Simulation summary

Formula & Symmetry & System & Theory & Remark & Result \\
\hline
lithium hexafluorozirconate & No. 15 & hole transport & HSE06 + spin-orbit coupling & The holes are so heavy that they may hop rather than move in bands, which the calculation assumes & Seebeck coefficient (1e+18 cm⁻³ doping, 600 K) 823 μV K⁻¹; Seebeck coefficient (1e+19 cm⁻³ doping, 600 K) 625 μV K⁻¹; Seebeck coefficient (1e+20 cm⁻³ doping, 600 K) 427 μV K⁻¹; Seebeck coefficient (1e+21 cm⁻³ doping, 600 K) 230 μV K⁻¹ \\
BaSrMg2F8 & No. 82 & absolute temperature 300 K & r²SCAN & - & median MFP of heat-carrying phonons 4.9 nm; median group velocity vg of the heat carriers 2.2 km/s; median lifetime of the phonons responsible for heat conduction 1.9 ps \\
copper(III) oxide & No. 43 & absolute temperature 600 K & r²SCAN & - & force from third-order IFCs as % of that from second-order IFCs at classical thermal displacements 22; percentage of the inverse lifetime of heat-carrying phonons due to four-phonon collisions 9; 100 × κC/(κP + κC) 4 \\
La2CrSbO7 & No. 74 & - & r2SCAN+U & - & average vibrational frequency of the lanthanum atoms 139 1/cm; average vibrational frequency of the chromium atoms 278 1/cm; average vibrational frequency of the antimony atoms 239 1/cm; average vibrational frequency of the oxygen atoms 419 1/cm \\
SrCu(SO4)2 & No. 2 & - & r²SCAN & - & Sr root mean square displacement (1D RMSD) at 298 K 0.114 angstrom; Cu root mean square displacement (1D RMSD) at 298 K 0.094 angstrom; S root mean square displacement (1D RMSD) at 298 K 0.084 angstrom; O root mean square displacement (1D RMSD) at 298 K 0.109 angstrom \\
Ca2ScMoO6 & P21/c & - & r2SCAN+U & - & NN Mo–O separation 1.91 angstrom; NN Sc–O separation 2.07 angstrom; NN Ca–O separation 2.31 angstrom \\
Ba2CaMoO6 & No. 225 & - & HSE06 & - & electronic contribution to the dielectric constant 4.19; refractive index 2.05; birefringence Δn 0.000; sub-bandgap reflectance 0.118; electronic dipole polarizability 18.2 Å³ per formula unit \\
Sn3IrS8 & No. 12 & - & r2SCAN+rVV10 & - & N(EF) including spin-orbit coupling 0.43 per eV per atom \\
Li4WO5 & No. 2 & - & r²SCAN & - & cell volume per atom 9 Å³/atom \\
titanium diantimonide & No. 140 & - & PBEsol + spin-orbit coupling & - & total e–ph coupling constant 0.10; relative contribution of the three lowest phonon branches to λ 26 %; Tc 0.00 K; Tc^aniso 0.00 K; Sommerfeld constant γ including the electron-phonon factor (1 + λ) 1.5 mJ/(K² mol of formula units); electronic density of states N(EF) for both spin directions 0.20 per eV per atom \\
high-pressure orthorhombic iron tetraphosphide & - & - & r2SCAN + spin-orbit coupling & The undoped crystal's own electrons and holes change the coefficient by 10 μV/K or more up to 10¹⁸ per cm³ at 900 K, and the second set's often at heavier doping and lower temperature too. Those values hang on the gap, and on giving electrons and holes the same relaxation time. r2SCAN usually makes a gap too narrow. HSE06 gives these bands a gap of 1.81 eV & thermoelectric power of the undoped crystal at 600 K -173 μV K⁻¹; thermoelectric power of the undoped crystal at 900 K -147 μV K⁻¹ \\
Li8N2Te & No. 109 & - & r²SCAN & signs depend on the cell's orientation & Pockels tensor component r13 (electronic part) 0.16 pm/V; Pockels tensor component r33 (electronic part) -0.17 pm/V; Pockels tensor component r51 (electronic part) 0.16 pm/V \\